Computed values

1. alpha-MgCl2 (R-3m), electrons: r²SCAN+SOC highest power factor over relaxation time (300 K) 2.6 ×10¹⁰ W/(m K² s), highest power factor over relaxation time (600 K) 7.2 ×10¹⁰ W/(m K² s), highest power factor over relaxation time (900 K) 13 ×10¹⁰ W/(m K² s)
2. NH4AgMoS4 (I-4), holes: HSE06+SOC highest power factor over relaxation time (300 K) 24 ×10¹⁰ W/(m K² s), highest power factor over relaxation time (600 K) 40 ×10¹⁰ W/(m K² s), highest power factor over relaxation time (900 K) 54 ×10¹⁰ W/(m K² s)
3. K$_3$Sb$_2$(NO$_3$)$_2$F$_7$ (C2/m), holes: r²SCAN+SOC (remark: The holes are so heavy that they may hop rather than move in bands, which the calculation assumes) highest power factor over relaxation time (300 K) 2.3 ×10¹⁰ W/(m K² s), highest power factor over relaxation time (600 K) 2.3 ×10¹⁰ W/(m K² s), highest power factor over relaxation time (900 K) 2.5 ×10¹⁰ W/(m K² s)
4. Ga$_7$BN$_8$ (Cm), holes: r²SCAN+SOC highest power factor over relaxation time (300 K) 13 ×10¹⁰ W/(m K² s), highest power factor over relaxation time (600 K) 39 ×10¹⁰ W/(m K² s), highest power factor over relaxation time (900 K) 64 ×10¹⁰ W/(m K² s)
5. Ta$_2$Co$_2$AlSb (I$\bar{4}$2d), electrons: HSE06+SOC highest power factor over relaxation time (300 K) 12 ×10¹⁰ W/(m K² s), highest power factor over relaxation time (600 K) 31 ×10¹⁰ W/(m K² s), highest power factor over relaxation time (900 K) 57 ×10¹⁰ W/(m K² s)
6. NaTbS$_2$ (R$\bar{3}$m), holes: r²SCAN+SOC highest power factor over relaxation time (300 K) 14 ×10¹⁰ W/(m K² s), highest power factor over relaxation time (600 K) 39 ×10¹⁰ W/(m K² s), highest power factor over relaxation time (900 K) 61 ×10¹⁰ W/(m K² s)
7. Cu$_2$HgO$_4$ (I4$_1$/a), electrons: r²SCAN+SOC (remark: The undoped crystal's own electrons and holes change the coefficient by 10 μV/K or more up to 10¹⁹ per cm³ at 600 K and up to 10²⁰ at 900 K, and the second set's often at heavier doping and lower temperature too. Those values hang on the gap, and on giving electrons and holes the same relaxation time. r2SCAN usually makes a gap too narrow. HSE06 gives these bands a gap of 1.58 eV) highest power factor over relaxation time (300 K) 9.0 ×10¹⁰ W/(m K² s), highest power factor over relaxation time (600 K) 20 ×10¹⁰ W/(m K² s), highest power factor over relaxation time (900 K) 29 ×10¹⁰ W/(m K² s)
8. Ba$_2$PO$_3$N (Pnma), holes: r²SCAN+SOC highest power factor over relaxation time (300 K) 15 ×10¹⁰ W/(m K² s), highest power factor over relaxation time (600 K) 31 ×10¹⁰ W/(m K² s), highest power factor over relaxation time (900 K) 41 ×10¹⁰ W/(m K² s)
9. MgSiAsP (I2$_1$2$_1$2$_1$), holes: HSE06+SOC highest power factor over relaxation time (300 K) 20 ×10¹⁰ W/(m K² s), highest power factor over relaxation time (600 K) 44 ×10¹⁰ W/(m K² s), highest power factor over relaxation time (900 K) 58 ×10¹⁰ W/(m K² s)
10. defect chalcopyrite ZnAl$_2$Te$_4$, holes: r²SCAN+SOC highest power factor over relaxation time (300 K) 7.4 ×10¹⁰ W/(m K² s), highest power factor over relaxation time (600 K) 23 ×10¹⁰ W/(m K² s), highest power factor over relaxation time (900 K) 40 ×10¹⁰ W/(m K² s)
11. BaScS$_2$F (P4/mmm), electrons: r²SCAN+SOC highest power factor over relaxation time (300 K) 4.8 ×10¹⁰ W/(m K² s), highest power factor over relaxation time (600 K) 14 ×10¹⁰ W/(m K² s), highest power factor over relaxation time (900 K) 25 ×10¹⁰ W/(m K² s)
12. CsDyS$_2$ (R$\bar{3}$m), electrons: r²SCAN+SOC highest power factor over relaxation time (300 K) 11 ×10¹⁰ W/(m K² s), highest power factor over relaxation time (600 K) 31 ×10¹⁰ W/(m K² s), highest power factor over relaxation time (900 K) 55 ×10¹⁰ W/(m K² s)
13. InGa$_7$Sb$_8$ (F$\bar{4}$3m), holes: HSE06+SOC highest power factor over relaxation time (with a coefficient of at least 100 microvolt per K, 600 K) 13 ×10¹⁰ W/(m K² s), highest power factor over relaxation time (with a coefficient of at least 100 microvolt per K, 900 K) 28 ×10¹⁰ W/(m K² s)
14. Rb$_3$VO(CO$_3$)(O$_2$)$_2$ (Cm), electrons: HSE06+SOC (remark: The electrons are so heavy that they may hop rather than move in bands, which the calculation assumes) highest power factor over relaxation time (300 K) 4.3 ×10¹⁰ W/(m K² s), highest power factor over relaxation time (600 K) 3.4 ×10¹⁰ W/(m K² s), highest power factor over relaxation time (900 K) 2.6 ×10¹⁰ W/(m K² s)
15. CuAlTeSe (I2$_1$2$_1$2$_1$), electrons: r²SCAN+SOC highest power factor over relaxation time (300 K) 1.6 ×10¹⁰ W/(m K² s), highest power factor over relaxation time (600 K) 7.6 ×10¹⁰ W/(m K² s), highest power factor over relaxation time (900 K) 18 ×10¹⁰ W/(m K² s)
16. barite (BaSO$_4$), electrons: HSE06+SOC highest power factor over relaxation time (with a coefficient of at least 100 microvolt per K, 300 K) 2.9 ×10¹⁰ W/(m K² s), highest power factor over relaxation time (with a coefficient of at least 100 microvolt per K, 600 K) 7.6 ×10¹⁰ W/(m K² s), highest power factor over relaxation time (with a coefficient of at least 100 microvolt per K, 900 K) 15 ×10¹⁰ W/(m K² s)